compound & space group & case & method & remark & result \\
\hline
diamond cubic Si & Fd-3m & Au on Si's site next to interstitial Si, net spin 0 μB at charge +1 and 1 μB at charge 0 & r²SCAN & it has rearranged away from the named sites; one charge is never the lowest (negative U); from an extrapolated curve; such values missed their lab check & relaxation energy in charge state 0, from the equilibrium geometry of charge state +1 0.12 eV \\
wurtzite GaN & P6_3mc, No. 186 & Ga vacancy defect paired with Ge substituting for Ga, total magnetic moment 2 μB for q = 0 and 1 μB for q = -1 & HSE06 & such values missed their lab check & relaxation energy in charge state 0, from the equilibrium geometry of charge state -1 0.51 eV; dimensionless Huang–Rhys coupling constant S for the defect relaxing in charge state 0 from its charge -1 geometry 12; effective phonon energy at charge 0, 0/-1 configuration coordinate 36 meV; relaxation energy in charge state -1, from the equilibrium geometry of charge state 0 0.60 eV; dimensionless Huang–Rhys coupling constant S for the defect relaxing in charge state -1 from its charge 0 geometry 13; effective phonon energy at charge -1, 0/-1 configuration coordinate 39 meV \\